Calculated properties

| Crystal | Case | Functional | Remark | Stable charge with the Fermi level at the VBM of amorphous In2O3 [e] | Stable charge with the Fermi level at the CBM of amorphous In2O3 [e] |
|---|---|---|---|---|---|
| interstitial-type O defect near the boundary of non-crystalline HfO₂ on non-crystalline In₂O₃ | a-In₂O₃ side, 5.0 Å from interface 2, nearest neighbors 2 In and 1 O (q = +2), 3 In (q = -2) | TASK | one site in one model; shallow levels aren't counted; includes a wider rearrangement of the stack; the defect moves or rebonds away from this site; its depth differs with its charge | 2 | -2 |